First-principles data

We ran r²SCAN on a F interstitial defect (F$_\text{i}$) in Ti$_{8}$ON$_{3}$ [C2/m] and found that its E$_{b}$ of one added F atom is 3.24 eV, its V(host + one F atom) − V(host) is 3.8 Å³ and its change in total magnetic moment of the cell on adding one F atom is 0.00 μB.

We ran r2SCAN+rVV10 on a F interstitial defect (F$_\text{i}$) in ordered InAs$_{0.5}$P$_{0.5}$ [P-4m2] (remark: may include the filling of a band) and found that its E$_{b}$ of one added F atom is 2.46 eV.

We ran r²SCAN on a F interstitial defect (F$_\text{i}$) in Fe$_{5}$Al [C2/m] and found that its E$_{b}$ of one added F atom is 0.48 eV, its V(host + one F atom) − V(host) is 12.3 Å³ and its change in total magnetic moment of the cell on adding one F atom is 0.73 μB.

When interstitial F in Al4Si [I4/m] is calculated with r²SCAN, the E$_{b}$ of one added F atom is 2.34 eV, the V(host + one F atom) − V(host) is 15.1 Å³ and the change in total magnetic moment of the cell on adding one F atom is 0.00 μB.

We ran r²SCAN on a F interstitial defect (F$_\text{i}$) in ordered Cd$_{0.25}$Zn$_{0.75}$Se [P-43m] (remark: may include the filling of a band) and found that its E$_{b}$ of one added F atom is 1.45 eV.

We ran r²SCAN on a F interstitial defect (F$_\text{i}$) in ordered W$_{0.5}$Mo$_{0.5}$ [Fd-3m] and found that its E$_{b}$ of one added F atom is -2.03 eV, its V(host + one F atom) − V(host) is 11.9 Å³ and its change in total magnetic moment of the cell on adding one F atom is 0.00 μB.

When a F interstitial defect (F$_\text{i}$) in Ta$_{2}$GaC MAX phase [P6$_{3}$/mmc] is calculated with r²SCAN, the E$_{b}$ of one added F atom is 2.20 eV, the V(host + one F atom) − V(host) is 7.6 Å³ and the change in total magnetic moment of the cell on adding one F atom is 0.00 μB.

We ran LDA on a F interstitial defect (F$_\text{i}$) in MgSi [P2$_{1}$/m] and found that its E$_{b}$ of one added F atom is 4.08 eV, its V(host + one F atom) − V(host) is 9.3 Å³ and its change in total magnetic moment of the cell on adding one F atom is 0.00 μB.

When a F interstitial defect (F$_\text{i}$) in Co$_{4}$Ni$_{15}$Ge [P4/mmm] is calculated with r²SCAN, the E$_{b}$ of one added F atom is -0.66 eV, the V(host + one F atom) − V(host) is 14.4 Å³ and the change in total magnetic moment of the cell on adding one F atom is 0.28 μB.

We ran r²SCAN on a F interstitial defect (F$_\text{i}$) in GaTi$_{3}$N$_{2}$ [P6$_{3}$/mmc] and found that its E$_{b}$ of one added F atom is 2.07 eV, its V(host + one F atom) − V(host) is 6.5 Å³ and its change in total magnetic moment of the cell on adding one F atom is 0.00 μB.

When a F interstitial defect (F$_\text{i}$) in Ba$_{5}$Ga$_{6}$O$_{14}$ [Cmc2$_{1}$] is calculated with r²SCAN, the E$_{b}$ of one added F atom is 1.63 eV, the V(host + one F atom) − V(host) is -1.6 Å³ and the change in total magnetic moment of the cell on adding one F atom is 1 μB.

We ran r²SCAN on a F interstitial defect (F$_\text{i}$) in MgCu$_{5}$ [R32] and found that its E$_{b}$ of one added F atom is 1.38 eV, its V(host + one F atom) − V(host) is 17.7 Å³ and its change in total magnetic moment of the cell on adding one F atom is 0.00 μB.

We ran r²SCAN on a F interstitial defect (F$_\text{i}$) in Zr$_{3}$RuO [Cmcm] and found that its E$_{b}$ of one added F atom is 3.20 eV, its V(host + one F atom) − V(host) is 8.6 Å³ and its change in total magnetic moment of the cell on adding one F atom is 0.00 μB.

We ran r²SCAN on a F interstitial defect (F$_\text{i}$) in Hf$_{2}$B$_{3}$ [Cmcm] and found that its E$_{b}$ of one added F atom is 2.24 eV, its V(host + one F atom) − V(host) is 9.5 Å³ and its change in total magnetic moment of the cell on adding one F atom is 0.00 μB.

When interstitial F in Co28Al [I-43m] is calculated with r²SCAN, the E$_{b}$ of one added F atom is -0.10 eV, the V(host + one F atom) − V(host) is 12.1 Å³ and the change in total magnetic moment of the cell on adding one F atom is 0.35 μB.

When a F interstitial defect (F$_\text{i}$) in ZrTi$_{4}$N$_{6}$ [Cmcm] is calculated with r²SCAN, the E$_{b}$ of one added F atom is -0.17 eV, the V(host + one F atom) − V(host) is 22.2 Å³ and the change in total magnetic moment of the cell on adding one F atom is 0.00 μB.